Calculated properties

When a neutral Al vacancy (next to 8 Al and 4 Ga) in Ga5Al7 [C2/m] (36-atom cell, Al-rich) is calculated with PBEsol, the formation energy E_f is 0.2 eV.
When Nb3VAu2 [Amm2, #38] is calculated with PBEsol, the DOS within ~0.4 eV of E_F is 0.713 states/eV per atom, the shear modulus (VRH average) is 60.79 GPa, the VRH-averaged elastic modulus E is 165.1 GPa, the largest normal-mode wavenumber at the simulation cell's Brillouin-zone center is 258.1 1/cm, the energy of mixing ΔE_mix (reference states: Nb2Au and V2Au, both in space group Fmmm) is 19.35 meV/atom and the Voigt-Reuss-Hill Poisson ratio ν_VRH is 0.358.
When Y8C4Bi [C2/m, #12] is calculated with HSE06, the DOS within ~0.4 eV of E_F is 0.569 states/eV per atom.
When the (11-20) surface of MgYbGa4 [P-6m2] (8.7 Å film) is calculated with SevenNet-0 (machine-learned potential), the surface energy per unit area is 0.7 J/m^2.
When the (001) surface of Ca2Pd2Au3 [C2/m] (12.8 Å film) is calculated with r²SCAN, the work function Φ is 4.4 eV.
When the WPd12 (001) surface [Im-3, #204] (7.3 Å thick film) is calculated with r²SCAN, the ⟨d_NN⟩ is 2.604 Å, the film thickness (nucleus to nucleus) is 6.205 Å and the shortest nearest-neighbor distance is 2.527 Å.
We ran HISS on the La2NSeF (110) surface [C2/m, #12] (15.1 Å thick film) and found that its IP is 5.2 eV.
We ran optPBE-vdW on Se substituting for Br in vacancy-ordered double perovskite Cs2TeBr6 [Fm-3m] (1 in 24) and found that its net spin magnetisation per cell is 0.999 Bohr magnetons and its maximum local spin moment is 0.444 Bohr magnetons.
When Rb2NaMnH6 [P-3m1, #164] is calculated with HSE06, the calculated energy band gap is 2.5 eV.
When Sr4YSe5 [I4/m, #87] is calculated with r²SCAN, the a is 9.714 Å and the c lattice constant is 6.147 Å.
When a (0001) film of Ba2NiF6 (about 9 Å thick (on the ordered crystal's own axes), with Ca for the outermost Ba) is calculated with HSE06, the E_vac − E_CBM is 1.3 eV.
When a neutral vacant Co site (Va(Co)) (next to 2 Al, 8 Co and 2 Ti) in TiCo6Al [P4/mmm, #123] (32 atoms per supercell) is calculated with optPBE-vdW, the DOS within ~0.4 eV of E_F is 1.301 states/eV per atom, the spin polarization near the Fermi level is -55.47 %, the net spin magnetisation per cell is 23.55 Bohr magnetons and the maximum local spin moment is 1.343 Bohr magnetons.